{"formula": "half-Heusler CoHfSb", "case": "Te substitutional on Sb, in the growth limit that most favours this defect", "xc": "r2SCAN with HSE06 band edges", "remark": "further charges may be stable", "defect formation energy at the valence band maximum (q = +1) [eV]": -0.71, "defect formation energy at the valence band maximum (q = 0) [eV]": 0.73}
{"formula": "Zn2MoO4(TeO3)", "sg": "P21", "case": "Te on Mo's site, in the growth that favours it most", "xc": "r2SCAN with HSE06 band edges", "remark": "further charges may be stable", "defect formation energy at the valence band maximum (q = 0) [eV]": 1.17, "defect formation energy at the valence band maximum (q = -1) [eV]": 4.51, "defect formation energy at the valence band maximum (q = -2) [eV]": 7.21}
{"formula": "B-Ta2O5", "case": "Zr substitutional on Ta, in the growth limit that most favours this defect", "xc": "r2SCAN with HSE06 band edges", "defect formation energy at the valence band maximum (q = +1) [eV]": 1.34, "defect formation energy at the valence band maximum (q = 0) [eV]": 2.13, "defect formation energy at the valence band maximum (q = -1) [eV]": 2.96}
{"formula": "HgCu2SiTeS3", "sg": "Cm", "case": "La substitutional on Hg, in the growth limit that most favours this defect", "xc": "r2SCAN with HSE06 band edges", "remark": "further charges may be stable", "defect formation energy at the valence band maximum (q = +1) [eV]": -0.01, "defect formation energy at the valence band maximum (q = -1) [eV]": 2.20}
{"formula": "OsSbSe", "sg": "P21/c", "case": "P on Se's site, in the growth that favours it most", "xc": "r2SCAN with HSE06 band edges", "remark": "further charges may be stable", "defect formation energy at the valence band maximum (q = -1) [eV]": 1.02}
{"formula": "orthorhombic Bi2Se3", "sg": "Pnma", "case": "interstitial H, in the growth that favours it most", "xc": "r2SCAN+rVV10 with HSE06 band edges", "defect formation energy at the valence band maximum (q = +1) [eV]": 0.16, "defect formation energy at the valence band maximum (q = -1) [eV]": 2.53}
{"formula": "rock-salt BaS", "sg": "Fm-3m", "case": "Na on Ba's site, in the growth that favours it most", "xc": "r2SCAN+rVV10 with HSE06 band edges", "defect formation energy at the valence band maximum (q = +1) [eV]": 0.94, "defect formation energy at the valence band maximum (q = 0) [eV]": 1.25, "defect formation energy at the valence band maximum (q = -1) [eV]": 1.81}
{"formula": "Ti5BaO11", "sg": "P2_1/c", "case": "C substitutional on O, 4e (0.21, 0.57, 0.67), under optimal growth conditions for forming this defect", "xc": "r2SCAN with HSE06 band edges", "remark": "further charges may be stable", "defect formation energy at the valence band maximum (q = +4) [eV]": -8.90, "defect formation energy at the valence band maximum (q = +2) [eV]": -2.00, "defect formation energy at the valence band maximum (q = +1) [eV]": 1.21, "defect formation energy at the valence band maximum (q = 0) [eV]": 4.43, "defect formation energy at the valence band maximum (q = -1) [eV]": 7.70, "defect formation energy at the valence band maximum (q = -2) [eV]": 10.91}
{"formula": "chalcopyrite BeGeN2", "case": "N on the Ge site, at the chemical potentials of the host's decomposition phases", "xc": "r2SCAN with HSE06 band edges", "defect formation energy at the valence band maximum (q = +1) [eV]": 5.46, "defect formation energy at the valence band maximum (q = 0) [eV]": 7.57, "defect formation energy at the valence band maximum (q = -1) [eV]": 10.81, "defect formation energy at the valence band maximum (q = -2) [eV]": 14.23, "defect formation energy at the valence band maximum (q = -3) [eV]": 18.88}
{"formula": "In2ZnSe2S2", "sg": "P1", "case": "N substitutional on Se, Wyckoff site 1a, (x, y, z) = (0.13, 0.64, 0.73), atomic chemical potentials minimizing the defect formation energy", "xc": "r2SCAN+rVV10 with HSE06 band edges", "defect formation energy at the valence band maximum (q = 0) [eV]": 3.12, "defect formation energy at the valence band maximum (q = -1) [eV]": 4.14}
{"formula": "La5Li5Si4N12", "sg": "P-4b2", "case": "Al substitutional on Si, in the growth limit that most favours this defect", "xc": "r2SCAN with HSE06 band edges", "remark": "further charges may be stable", "defect formation energy at the valence band maximum (q = +1) [eV]": 1.73, "defect formation energy at the valence band maximum (q = 0) [eV]": 1.63, "defect formation energy at the valence band maximum (q = -1) [eV]": 2.37}
{"formula": "ZnBe2S3", "sg": "Fdd2", "case": "Al on Be's site, site 8a at 0 0 0.5, in the growth that favours it most", "xc": "r2SCAN with HSE06 band edges", "remark": "further charges may be stable", "defect formation energy at the valence band maximum (q = +1) [eV]": -2.06, "defect formation energy at the valence band maximum (q = -1) [eV]": 5.77, "defect formation energy at the valence band maximum (q = -2) [eV]": 10.64}